Calculated properties

At the DFT-r2SCAN level, an O atom (bonded to 1 In and 2 Zn; 2.84 Å from the defect) at an O vacancy holding one H (charge +1; as H on metal; the missing O was bonded to 1 Ga and 2 Zn; nearest metals Ga at 1.8 Å, Zn at 2.1 Å, Zn at 2.8 Å, In at 3.1 Å and Ga at 3.7 Å) in low-density amorphous InGaZnO4 (4.75 g/cm³) (remark: such values missed their lab check; a learned potential made the glass) shows a ¹⁷O NMR quadrupolar coupling parameter C_Q of 5.24 MHz and a quadrupolar asymmetry of 0.44.